Calculated properties

| Crystal | System | Functional | Remark | Fermi energy, from the orthorhombic Hf0.5Zr0.5O2 VBM, at which charge states 0 and -1 are equally stable [eV] |
|---|---|---|---|---|
| O vacancy with added N near the interface of orthorhombic Hf0.5Zr0.5O2(100) on amorphous Al2O3 | within non-crystalline Al2O3, 0.7 Å from interface no. 1 | TASK | one site in one model; a metastable level in HSE06; the same calculation in HSE06 missed its lab check | 1.72 |